Computed values

Hf2 K1 La1 Se6 in P4/mmm | DFT (r2SCAN) | formation energy: -1.6 eV per atom